Crystal  System  Theory  Remark  Shortest Ru–Al bond [Å]  Longest Ru–Al bond length [Å]  Shortest Ru–Ru bond length [Å]  Upper end of the Ru–Ru bond-length range [Å]  Distance from surface Ru to the bonded N atom of the adsorbate [Å]  Distance from surface Ru to the bonded Hf atom of the adsorbate [Å]
bare (110) face of RuAl  surface Ru atom (bonded to 6 Al and 4 Ru, and to N and Hf of the adsorbate; 0.2 Å above the adsorbate-free surface's top heavy atom) beside intact adsorbed HfCp(NMe2)3, coverage 1.00 per nm²  r2SCAN+rVV10  partly dissociated, with a bond stretched by over 18%; at best metastable, as a reacted form is lower  2.55  2.71  2.88  3.13  2.22  2.86